Calculated properties

polar orthorhombic (Pca21) ZrO2 with Al on 6.25% of the cation sites and compensating vacancies on 1.56% of the O sites, (001) film at +1% biaxial strain, one quasi-random Zr30Al2O63 cell, lowest unconstrained path found for polarization reversal in 32 formula units | r2SCAN+rVV10 | V_TS per cation: 34.19 Å3 | calculated band gap E_g (at the transition state): 4.00 eV
SiHI* dissociation to SiH* + I* at the (111) surface of copper | rev-vdW-DF2 (remark: not checked against measurements) | ΔE_rxn (species adsorbed separately): -0.42 eV
initially clean, siloxane-terminated α-quartz SiO2(0001) surface after adsorption of 4.9 HF molecules per nm², 1.44 nm² cell | r2SCAN+rVV10 (remark: a rebuilt layer, which a real surface needn't reach; from a provisional projection) | mean ICOHP in the starting surface of the oxygen–silicon back bonds that remain intact, surface O subsequently bonded to 1 added H: -9.03 eV | mean ICOHP of the intact O–Si back bonds after modification, for surface O bonded to 1 added H: -9.14 eV
interstitial F at the coincidence interface of tetragonal MoSi2(110) with Si-terminated 3C-SiC(111), one solute atom per 0.71 nm², matched at 4:9 surface cells, rotated by 0.1°, SiC strained by -2% and -2.3% | DFT (r2SCAN) (remark: this method missed its lab check; an idealized interface, with no sites tried inside the SiC) | ΔW_sep per solute atom (Rice-Wang), solute on the MoSi2 fracture surface, negative for embrittlement: -1.51 eV | change in work of separation per unit area, solute on the MoSi2 fracture surface: -0.34 J/m^2
C–H scission step C5H5(a) → cyclo[CCHCHCHCH](a) + H(a) on the TiN(100) slab with N/Ti termination | rev-vdW-DF2 | C-H bond length in the transition state (breaking bond): 1.62 Å | rigid-slab imaginary frequency at the first-order saddle point, given as a positive number: 546 1/cm | net QTAIM charge on the adsorbate in the transition state: -0.61 e | ΔE_ZPE‡ for the forward reaction: -0.14 eV
monoclinic-phase (001) ZrO2 on top of a-SiO2, O atom (bonded to 4 Zr at 2.15 to 2.36 Å; 5.4 Å into the monoclinic ZrO2 from the interface) in a stack | PBEsol ΔSCF on HSE06 geometries (remark: atoms' shifts narrowly missed their lab check; one small model of the interface) | O 1s photoemission peak shift on the binding-energy scale, measured from the mean position inside the monoclinic-phase ZrO2: 0.24 eV | initial-state part of the O 1s shift (relative to the mean line inside the monoclinic ZrO2): 0.27 eV | final-state (screening) part of the O 1s shift (relative to the mean line inside the monoclinic ZrO2): -0.03 eV
titanium trialuminide [I4/mmm], Ge dopant on a Ti site (Ge_Ti) | PBEsol on r2SCAN geometries (remark: not checked against measurements) | Ge impurity formation energy, referenced to bulk Ge and bulk Ti: 2.57 eV
dissociation of adsorbed MoOCl4 into adsorbed MoOCl3 and Cl on B-precovered Mo(110) (23.2 B atoms per nm²), 1.12 nm² cell | harmonic transition-state theory on RPBE//rev-vdW-DF2 (remark: an adsorbed state may be short-lived) | log10 of the forward rate constant in s⁻¹ at 200 °C: 8.4 | log10 of the forward rate constant in s⁻¹ at 300 °C: 9.1 | log10 of the forward rate constant in s⁻¹ at 400 °C: 9.5
zinc-blende GaAs [F-43m], O on As's site, charge +1, atom: Ga with 1 O at 2.02 Å and 3 As at 2.45 to 2.51 Å, 2.0 Å from the defect | PBEsol ΔSCF on r2SCAN geometries (remark: such values missed their lab check, which had only other elements; one k-point can split like atoms by about 0.3 eV) | Ga 2p core-level shift relative to the perfect crystal: 0.55 eV
zincblende SiGe, vacancy-B pair (Va_Si–B_Si), an ordered alloy, in its lowest form at each charge | hybrid DFT (HSE06) (remark: the spin is unsure; not checked against measurements) | variation in defect formation energy with Fermi level at the top of the valence band, charge state -1, isotropic volume change of -1.5%: -215 meV | variation in defect formation energy with Fermi level at the top of the valence band, charge state -1, isotropic volume change of +1.5%: 189 meV | formation energy shift for q = -1 at E_F = E_V under -2% in-plane biaxial strain on (001), energetically preferred orientation: -565 meV | formation energy shift for q = -1 at E_F = E_V under +2% in-plane biaxial strain on (001), energetically preferred orientation: 58 meV | formation energy at -1% strain under [110] uniaxial stress relative to the unstrained crystal, charge state -1, energetically most favourable orientation, Fermi level at the valence band maximum: -178 meV | formation energy at +1% strain under [110] uniaxial stress relative to the unstrained crystal, charge state -1, energetically most favourable orientation, Fermi level at the valence band maximum: 19 meV
alpha-Ga2O3 [R-3c], Sn on Ga's site, in the growth that favours it most, with chemical potentials relative to the elements of 0 eV for Sn and -0.93 eV for Ga | r2SCAN with HSE06 band edges + a hydrogenic model with r2SCAN's band mass (remark: not checked against measurements) | formation energy (charge 0, Fermi level at VBM): 1.81 eV
rutile TiO2, (111) film strained 50% of the way to the lattice of MoO2, space group C2/c, the ideal rutile cell's axes a ≤ b | DFT (PBEsol) (remark: not checked against measurements) | lattice constant a: 4.657 Å | b: 4.657 Å | unit cell parameter c: 2.927 Å | V per formula unit: 31.73 Å3 | maximum lattice angle deviation from 90°: 1.5 degrees
reaction Ru(C6H6)(chd)* → Ru(cyclo[CCHCHCHCHCH])(chd)* + H* on Ru/Si-terminated CsCl-type RuSi(110), chd: 1,3-cyclohexadiene | rev-vdW-DF2 (remark: this method puts whole depositions too far uphill) | ΔE_rxn (species adsorbed separately): -1.32 eV
gaseous IrCl3, name: iridium trichloride | ωB97M-V//ωB97X-D3(BJ) | E(singlet) − E(triplet): 0.22 eV
an N dangling bond (backed by two Si and one Ga) near the interface of Si3N4 on the polar faces of Al0.25Ga0.75N, 1.1 Å into the amorphous Si3N4 from interface 1, the metal face, (0001), of Al0.25Ga0.75N against Si3N4, total charge 0, reaction: N-H + H′2 → N-H′ + HH′ | r2SCAN+rVV10 (remark: one path at one site in one model; an end point may not be fully relaxed; the path dips below its start; not checked against measurements) | E_FS − E_IS: -0.20 eV
the reaction cyclo[C(CH2CH3)(SiH3)CHCHCHCH]* → cyclo[C(CH2CH3)(SiH2)CHCHCHCH]* + H* on Si-terminated CoSi2(111) | rev-vdW-DF2 (remark: not checked against measurements) | ΔE_rxn (species adsorbed separately): -1.06 eV
Pca2_1 Hf0.5Zr0.5O2 (111) slab in vacuum (5 cation layers), polar axis c, Hf and Zr in alternate planes, with 3 H2O taken up on each face per 45 Å² cell | PBEsol on r2SCAN+rVV10 geometries (remark: the same calculation in r2SCAN+rVV10 missed its lab check; includes the effect of the field from its faces' net charge) | adsorption energy per H2O relative to the bare film (negative if favorable): -1.272 eV
monoclinic HfO2 [P21/c], C on O's site next to Si on Hf's site, charge +3, spin 1/2, on the O site with 3 Hf at a mean 2.08 Å, about C1 symmetry, nucleus: Hf with 7 O at 2.04 to 2.42 Å, 3.2 Å from the atom with the most spin | hybrid DFT (HSE06) (remark: the isotropic part lacks core polarization) | isotropic hyperfine coupling constant of ¹⁷⁷Hf: 41.9 MHz | ¹⁷⁷Hf anisotropic hyperfine parameter b (A∥ = a + 2b): 2.72 MHz
wurtzite-structure AlN with 25% of its cation sites occupied by In, stress-free, one quasi-random Al36In12N48 cell, single domain | hybrid DFT (HSE06) (remark: not checked against measurements) | second-order elastic constant C11: 348 GPa | second-order elastic constant C12: 132 GPa | second-order elastic constant C13: 106 GPa | second-order elastic constant C33: 347 GPa | second-order elastic constant C44: 98 GPa
amorphous InGaZnO4 of low density (5.53 g/cm³), O atom (bonded to 1 Ga and 2 Zn; 2.76 Å from the defect) at interstitial H (charge +1; as a hydroxyl; nearest metals Ga at 2.3 Å, Ga at 2.3 Å, Zn at 2.5 Å, In at 2.9 Å and In at 3.0 Å) | DFT (r2SCAN) (remark: not checked against measurements; a learned potential made the glass; includes a lasting rearrangement of the glass; without the cell's charged background, about 0.2 eV higher per unit of positive charge; with the core hole its sign may differ) | O 1s binding energy shift in the initial-state approximation, relative to the O mean in the pristine film: -0.41 eV | defect-induced initial-state shift in the O 1s binding energy of the same atom: -0.09 eV
Si(001)-(2×1) with spectator H adatoms and a single C atom buried directly below the reaction site, reaction Cl* + H* → HCl(g) (recombinative desorption) at neighbouring atoms of two dimers in one row (Si-Cl and Si-H), 2.36 nm² cell | transition-state theory on HSE06-D3(BJ)//r2SCAN+rVV10 (remark: r2SCAN+rVV10 missed its lab check on barriers; the products lie above the transition state; the saddle may be that of another motion) | log10 of the rate constant in s⁻¹ at 400 °C: -9.1 | log10 of the rate constant in s⁻¹ at 600 °C: -3.8 | log10 of the rate constant in s⁻¹ at 800 °C: -0.6 | log10 of the rate constant in s⁻¹ at 1000 °C: 1.7
titanium diarsenide [Pnnm], r2SCAN structure, axes c < a < b | r2SCAN + Boltzmann transport with a constant relaxation time (remark: this method missed its lab check on Hall coefficients for a constant mean free path; so anisotropic that a polycrystal's value can lie far from the mean) | ordinary low-field Hall coefficient R_H for B ∥ a at 295 K (negative for electrons): -20.9 ×10⁻¹⁰ m³/C | weak-field ordinary Hall coefficient at 295 K with the magnetic field along the b axis: -4.77 ×10⁻¹⁰ m³/C | ordinary Hall coefficient R_0 in the low-field limit (T = 295 K, H ∥ c, negative for electrons): -45.4 ×10⁻¹⁰ m³/C | direction-averaged initial slope dρ_H/dB of the ordinary Hall resistivity at 295 K (negative if electron-like): -23.7 ×10⁻¹⁰ m³/C
gas-phase dissociative ionization e⁻ + CuMe2 → CuMe⁺ + CH3 + 2 e⁻ | PBE0-D3(BJ)//ωB97X-D3(BJ) (remark: not checked against measurements; the double hybrid and the other functionals disagree) | thermodynamic energy threshold E_thr at 0 K: 9.83 eV
elemental silicon-I, Ge–vacancy pair moving on the Si sublattice, path: the lowest for long-range travel, charge 0 | DD-r2SCAN (remark: a rival form or path lies close; the same calculation in r2SCAN missed its lab check) | volume of migration, defined as +∂E_m/∂p: -4.2 Å3 | dE_m/dε for in-plane biaxial strain, (001) plane (ε > 0 in tension): 33 meV/% | (∂E_m/∂ε)_min over orientations, uniaxial stress along [110], tension positive: -50 meV/% | largest (most positive) strain coefficient of the migration energy among orientations, under uniaxial tension along [110]: 81 meV/%